First-principles data

crystal	space group	case	method	remark	result
nickel monosilicide	-	(001) slab, about 11 Å thick, with Pd for the outermost Ni	GGA-PBE	-	N(E) within ~0.2 eV of E_F 0.321 states/eV per atom
Co4HfSi4Zr (010)	C2/m	3.7 Å film	r²SCAN	doubtful: it includes the strain energy of another functional's geometry	surface energy per unit area 2.58 J/m^2